When dissociative electron attachment to gas-phase CHFCl₂ yielding Cl⁻ and CHFCl is calculated with B2GP-PLYP-D3(BJ)//ωB97X-D3(BJ) (remark: not checked against measurements), the Eth (thermochemical, 0 K) is -0.20 eV.
When the gas-phase dissociative electron attachment e⁻ + OsOF2 → OsF2⁻ + O is calculated with B2GP-PLYP-D3(BJ)//ωB97X-D3(BJ) (remark: not checked against measurements), the Eth (thermochemical, 0 K) is 3.38 eV.
When the gas-phase dissociative electron attachment e⁻ + ZrCpMe2 → ZrCpMe + CH3⁻ is calculated with r2SCAN-D4//ωB97X-D3(BJ) (remark: not checked against measurements), the Eth (thermochemical, 0 K) is 2.90 eV.
We ran r2SCAN-D4//ωB97X-D3(BJ) on gas-phase SnCl⁺ production via e⁻ + SnCl(OH) → SnCl⁺ + OH + 2e⁻ (remark: not checked against measurements) and found that its Eth (thermochemical, 0 K) is 11.19 eV.
We ran B2GP-PLYP-D3(BJ)//ωB97X-D3(BJ) on the gas-phase dissociative ionization e⁻ + Ni(CO)3(CNMe) → Ni(CO)3 + CNMe⁺ + 2 e⁻ (CNMe: methyl isocyanide) (remark: not checked against measurements) and found that its Eth (thermochemical, 0 K) is 13.14 eV.
When the gas-phase ion-pair formation e⁻ + RuO2Br2 → RuO2Br⁺ + Br⁻ + e⁻ is calculated with B2GP-PLYP-D3(BJ)//ωB97X-D3(BJ) (remark: not checked against measurements; a ground state's spin is unsure), the Eth (thermochemical, 0 K) is 9.02 eV.
When the gas-phase dissociative ionization e⁻ + SiH(OMe)3 → Si(OMe)3⁺ + H + 2 e⁻ is calculated with r2SCAN-D4//ωB97X-D3(BJ) (remark: not checked against measurements), the Eth (thermochemical, 0 K) is 10.11 eV.
We ran ωB97M-V//ωB97X-D3(BJ) on the gas-phase dissociative ionization e⁻ + TaCl2(OMe) → TaCl2 + OCH3⁺ (rearranged) + 2 e⁻ (remark: not checked against measurements; spin-contaminated; a ground state's spin is unsure) and found that its Eth (thermochemical, 0 K) is 12.32 eV.
We ran PBE0-D3(BJ)//ωB97X-D3(BJ) on the gas-phase dissociative ionization e⁻ + Se2 → Se⁺ + Se + 2 e⁻ (parent molecule: diselenium) (remark: not checked against measurements) and found that its Eth (thermochemical, 0 K) is 13.24 eV.
When the ion-pair process e⁻ + YCl₃(AsH₃) → [YCl₃]⁻ + [AsH₃]⁺ + e⁻ (gas phase) is calculated with B2GP-PLYP-D3(BJ)//ωB97X-D3(BJ) (remark: not checked against measurements), the Eth (thermochemical, 0 K) is 9.00 eV.
When the gas-phase reaction e + IrF(CO) → CO⁺ + IrF + 2e is calculated with B2GP-PLYP-D3(BJ)//ωB97X-D3(BJ) (remark: not checked against measurements; includes a large, rough spin-orbit shift), the Eth (thermochemical, 0 K) is 16.98 eV.
When dissociative electron capture by gaseous CHF₃ to give CHF₂⁻ and atomic fluorine is calculated with PBE0-D3(BJ)//ωB97X-D3(BJ) (remark: not checked against measurements), the Eth (thermochemical, 0 K) is 4.81 eV.
When the gas-phase ion-pair formation e⁻ + HfMeF3 → HfMeF2⁺ + F⁻ + e⁻ is calculated with B2GP-PLYP-D3(BJ)//ωB97X-D3(BJ) (remark: not checked against measurements), the Eth (thermochemical, 0 K) is 11.06 eV.
When the gas-phase dissociative ionization e⁻ + Se(SiMe3)Cl → Se(SiMe3)⁺ + Cl + 2 e⁻ is calculated with CCSD(T)//ωB97X-D3(BJ) (remark: not checked against measurements), the Eth (thermochemical, 0 K) is 11.06 eV.
When the gas-phase dissociative electron attachment e⁻ + PtBr4 → PtBr3⁻ + Br is calculated with r2SCAN-D4//ωB97X-D3(BJ) (remark: not checked against measurements; a ground state's spin is unsure), the Eth (thermochemical, 0 K) is -1.78 eV.
When electron-impact polar dissociation of SeI gas to I⁻ + Se⁺ is calculated with r2SCAN-D4//ωB97X-D3(BJ) (remark: not checked against measurements), the Eth (thermochemical, 0 K) is 8.93 eV.